DFT results

According to r2SCAN molecular dynamics, one impact of a neutral 35 eV Ar atom on bare (111) face of Cu (incident perpendicular to a 0 K slab, targeted 0.1 Å from the middle of the widest opening between the top atoms, undeflected path passing 1.36 Å from one top Cu atom and 1.47 Å from another, depths positive below and negative above the uppermost host atom) (remark: one trajectory, not a mean) has a kinetic energy of the substrate at t = 1 fs of 0.00 eV, a kinetic energy of the substrate at t = 6 fs of 0.00 eV, a kinetic energy of the substrate at t = 11 fs of 0.00 eV, a kinetic energy of the substrate at t = 16.1 fs of 0.01 eV, a kinetic energy of the substrate at t = 21.4 fs of 0.20 eV and a kinetic energy of the substrate at t = 26.3 fs of 2.36 eV.
According to r2SCAN molecular dynamics, one impact of a neutral 50 eV Ar atom on two-dimensional WSe2 monolayer (incident perpendicular to a 0 K slab, targeted 0.1 Å from the middle of the widest opening between the top atoms, undeflected path passing 1.81 Å from one top Se atom and 1.94 Å from another, depths positive below and negative above the uppermost host atom) (remark: one trajectory, not a mean) has a kinetic energy of the substrate at t = 23 fs of 1.75 eV, a kinetic energy of the substrate at t = 28.7 fs of 4.54 eV, a kinetic energy of the substrate at t = 40.7 fs of 6.49 eV, a kinetic energy of the substrate at t = 61.7 fs of 12.24 eV, a kinetic energy of the substrate at t = 80.5 fs of 9.88 eV and a kinetic energy of the substrate at t = 92.2 fs of 7.33 eV.
According to r2SCAN molecular dynamics, one impact of a neutral 25 eV Ar atom on β-Si3N4(0001) carrying 6.0 nm⁻² NH2 and 6.0 nm⁻² NH, NH2-to-F exchanged at 6.0 nm⁻² (projectile launched perpendicular to the surface, aimed to miss hydrogen at height 0.7 Å by 0.14 Å and nitrogen at depth 0.2 Å by 0.53 Å, 0 K substrate, negative depths lie above the highest host atom) (remark: the total energy wasn't well conserved; one trajectory, not a mean) has a kinetic energy of the substrate at t = 1.2 fs of 0.00 eV, a kinetic energy of the substrate at t = 7.1 fs of 0.00 eV, a kinetic energy of the substrate at t = 13 fs of 0.03 eV, a kinetic energy of the substrate at t = 20 fs of 1.92 eV, a kinetic energy of the substrate at t = 27.8 fs of 5.53 eV and a kinetic energy of the substrate at t = 28.5 fs of 6.03 eV.
According to r2SCAN molecular dynamics, one impact of a neutral 4 eV Xe atom on bare (111) face of Pt (θi = 45° from the normal, impact parameters b1 = 0.89 Å and b2 = 1.11 Å (both top-layer Pt), Ts = 0 K, depth = 0 at the topmost host atom, negative above) (remark: one trajectory, not a mean) has a kinetic energy of the substrate at t = 148.4 fs of 0.43 eV, a kinetic energy of the substrate at t = 178.4 fs of 1.08 eV, a kinetic energy of the substrate at t = 214.4 fs of 0.62 eV, a kinetic energy of the substrate at t = 250.4 fs of 0.61 eV, a kinetic energy of the substrate at t = 322.4 fs of 0.88 eV and a kinetic energy of the substrate at t = 358.4 fs of 0.94 eV.